r²SCAN+rVV10 predicts that Cs2ThBr6 (#164) has a hole effective mass in the ab plane of 2.8 m_e and a m_h* (∥ c) of 1.9 m_e.
r²SCAN+rVV10 predicts that C12H18N4 (#14) has a m_h* (∥ c) of 4.3 m_e and a hole eff. mass (b direction) of 7.0 m_e.
r²SCAN+U predicts that CaMoO3 (#15) has a m_h at 20° to [001] of 2.9 m_e, a hole eff. mass (b direction) of 13 m_e and a hole mass 20° off the bc-plane normal of 16 m_e.
r²SCAN+rVV10 predicts that BaPb2Te3 (#71) has an a-axis hole mass m_h,a of 0.20 m_e, a m_h* (∥ c) of 0.37 m_e and a hole eff. mass (b direction) of 0.77 m_e.
r²SCAN+rVV10 gives NaInTeSe (#9) a hole effective mass at 12 degrees from the direction perpendicular to the ab plane of 0.36 m_e, a hole eff. mass (b direction) of 0.96 m_e and a hole effective mass at 12° from the a axis of 1.8 m_e.
r²SCAN+rVV10 predicts that CsTlSeO4 (#82) has a hole effective mass in the ab plane of 5.8 m_e and a m_h* (∥ c) of 13 m_e.
r²SCAN+rVV10 gives MgAl2Te2Se2 (#5) an a-axis hole mass m_h,a of 0.31 m_e, a hole eff. mass (b direction) of 6.0 m_e and an effective hole mass along the ab-plane normal of 13 m_e.
r²SCAN+rVV10 predicts that Cu2MnSnTeSe3 (#8) has a hole eff. mass (b direction) of 0.61 m_e, a hole effective mass at 17 degrees from the direction perpendicular to the ab plane of 0.71 m_e and a hole effective mass at 17° from the a axis of 2.1 m_e.
r²SCAN gives KGdBeS3 (#63) an a-axis hole mass m_h,a of 0.44 m_e, a hole eff. mass (b direction) of 6.7 m_e and a m_h* (∥ c) of 16 m_e.
r²SCAN+rVV10 gives C9H3N3 (#15) a hole mass 2° off the bc-plane normal of 2.3 m_e, a m_h at 2° to [001] of 12 m_e and a hole eff. mass (b direction) of 14 m_e.
r²SCAN+rVV10 gives SrLaAuSe3 (#11) a hole eff. mass (b direction) of 0.19 m_e, an a-axis hole mass m_h,a of 1.3 m_e and an effective hole mass along the ab-plane normal of 7.8 m_e.
r²SCAN+U gives Na4GaCr3O8 (#166) a hole effective mass in the ab plane of 4.7 m_e and a m_h* (∥ c) of 8.0 m_e.
r²SCAN predicts that K3Eu(BO3)2 (#58) has a m_h* (∥ c) of 1.4 m_e, a hole eff. mass (b direction) of 1.5 m_e and an a-axis hole mass m_h,a of 30 m_e.
r²SCAN+U+rVV10 predicts that BiFe2Si2O9 (#1) has a hole effective mass at 5° from the a axis of 4.1 m_e and a m_h* (5° from b*) of 15 m_e.
r²SCAN+U gives K2CeAlSi4O12 (#15) a hole eff. mass (b direction) of 33 m_e.
r²SCAN+rVV10 gives RbSrBeCl5 (#15) a hole mass 20° off the bc-plane normal of 3.1 m_e, a m_h at 20° to [001] of 10 m_e and a hole eff. mass (b direction) of 18 m_e.
r²SCAN predicts that Zn2OS (#122) has a hole effective mass in the ab plane of 2.3 m_e and a m_h* (∥ c) of 0.68 m_e.
r²SCAN predicts that Na3Ho3TeS8 (#166) has a hole effective mass in the ab plane of 0.76 m_e and a m_h* (∥ c) of 4.2 m_e.
r²SCAN predicts that CsKNbF6 (#163) has a hole effective mass in the ab plane of 44 m_e.
r²SCAN gives K3Na(SO3)2 (#164) a hole effective mass in the ab plane of 8.8 m_e and a m_h* (∥ c) of 44 m_e.
r²SCAN+U gives CsCuFeF6 (#1) an effective hole mass m_h parallel to [101] of 9.1 m_e.
r²SCAN+rVV10 gives K2TlInBr4 (#10) a hole effective mass at 4 degrees from the direction perpendicular to the ab plane of 2.5 m_e, a hole effective mass at 4° from the a axis of 6.1 m_e and a hole eff. mass (b direction) of 6.5 m_e.
r²SCAN predicts that CsGaUO2(PO4)2 (#2) has a m_h at 19° to [001] of 6.1 m_e and a hole effective mass at 17° from the a axis of 18 m_e.
r²SCAN+rVV10 gives Na3Sr2PaSe6 (#12) a hole mass 9° off the bc-plane normal of 1.3 m_e, a hole eff. mass (b direction) of 1.6 m_e and a m_h at 9° to [001] of 2.2 m_e.
r²SCAN+rVV10 predicts that C11H9F2N3O (#2) has a hole effective mass at 20° from [11−1] of 6.8 m_e and a hole effective mass at 25° from [111] of 17 m_e.
r²SCAN+rVV10 gives Na2SeI6 (#148) a hole effective mass in the ab plane of 2.7 m_e and a m_h* (∥ c) of 1.7 m_e.
r²SCAN+rVV10 gives K2PbPuCl8 (Pmmm) an a-axis hole mass m_h,a of 1.9 m_e, a hole eff. mass (b direction) of 2.5 m_e and a m_h* (∥ c) of 7.3 m_e.
r²SCAN gives AgAuF3 (Pmmn) a m_h* (∥ c) of 0.12 m_e, a hole eff. mass (b direction) of 2.0 m_e and an a-axis hole mass m_h,a of 41 m_e.
r²SCAN+rVV10 gives CsCdRhBr6 (#149) a hole effective mass in the ab plane of 7.7 m_e and a m_h* (∥ c) of 14 m_e.
r²SCAN+U gives TlCrO3 (Pnma) a m_h* (∥ c) of 2.3 m_e, an a-axis hole mass m_h,a of 3.0 m_e and a hole eff. mass (b direction) of 4.8 m_e.
r²SCAN+rVV10 predicts that C20H13Cl2N3 (#2) has a hole effective mass at 17° from [101] of 1.1 m_e, a hole effective mass at 24° from [10−1] of 12 m_e and a m_h* (4° from b*) of 41 m_e.
r²SCAN+U gives ZnCo2SbO6 (#1) a hole mass 17° off the bc-plane normal of 2.1 m_e, a m_h at 3° to [001] of 4.9 m_e and a hole effective mass at 20° from [110] of 9.6 m_e.